crystal; symmetry; functional; remark; mixing enthalpy with respect to Fm-3m CeO2 and Fm-3m ZrO2 [meV per atom]
Ce3ZrO8; Pm-3m; PBEsol; doubtful: the cell and its end members may not have kept one structure; 31.39